Calculated properties

Within DFT (r2SCAN), Ti3V3N in Fd-3m is found to have an intensity reflection coefficient at 450 nm of 58 %, an intensity reflection coefficient at 550 nm of 60 %, an intensity reflection coefficient at 633 nm of 60 % and an intensity reflection coefficient at 650 nm of 59 %.